First-principles data

Na9GdSi4S12 (C2, #5) was studied in r²SCAN shifted to the HSE06 gap, where its static refractive index n(0) equals 2.02, its high-frequency dielectric constant equals 4.09, its real part of the complex refractive index at 589 nm equals 2.08, its zero-frequency electronic birefringence Δn(0) equals 0.085, its Δn at 589 nm equals 0.093 and its Abbe number V_d equals 24.

K2Y2NpO6 (C2/m, #12) was studied in r²SCAN shifted to the HSE06 gap, where its refractive index n for 589 nm light polarised normal to (001) equals 1.70, its refractive index at 589 nm in a direction 6° from the a axis equals 1.82 and its refractive index at 589 nm in a direction 6° from the b axis equals 1.82.

Within DFT (r2SCAN), NbVWMo2 (P21/m, #11) is found to have a B_0 of 246 GPa.

AgFeCr4Se8 (F-43m, #216) was studied in DFT (r2SCAN), where its mean atomic volume equals 21.3 Å³/atom.

Fe3Co2 (R-3m, #166) was studied in DFT (r2SCAN), where its B_0 equals 193 GPa.

HfZrTiAg (P4mm) was studied in DFT (r2SCAN), where its EFG tensor eigenvalue V_zz for Hf equals 5.98 ×10²¹ V/m², its quadrupole asymmetry parameter for hafnium equals 0.00, its Hf NQCC (absolute value) equals 488 MHz, its Hf NQR frequency ν_NQR (highest line) equals 104 MHz, its EFG tensor eigenvalue V_zz for Zr equals -2.07 ×10²¹ V/m² and its quadrupole asymmetry parameter for zirconium equals 0.00.

Within DFT (r2SCAN), Ho(CO3)(OH) (P212121, #19) is found to have a VB1–VB2 splitting of 0.00 eV.

Within DFT (r2SCAN), Ag8Al2Sn (C2/m) is found to have a g(E_F) of 0.26 per eV per atom.